Calculated properties

When In2 N5 Sc2 Y1 (space group Imm2, no. 44) (+1% [100] uniaxial strain) is calculated with PBE, the a is 3.342 angstrom, the cell parameter along the b axis is 4.694 angstrom, the c-axis length is 16.44 angstrom, the mass per unit volume is 6.163 g/cc, the average distance from each atom to its closest neighbor is 2.309 angstrom and the distance from indium to the closest atom in its first coordination shell is 2.325 angstrom.